DFT results

Al$_{2}$NiSr (space group Cmcm, #63) was studied in HSE, where its calculated band gap equals 0.00 eV.